DFT results

gaseous ScMe, name: methylscandium by ωB97M-V//ωB97X-D3(BJ) => Sc 3d AO contribution to the excess-electron MO (optimized anion) 69 %, Sc 4s AO contribution to the excess-electron MO (optimized anion) 8 %, weight of the relaxed anion's excess-electron orbital outside the span of the occupied free-atom shells 23 %, excess-electron orbital RMS radius (optimised anion) 1.5 Å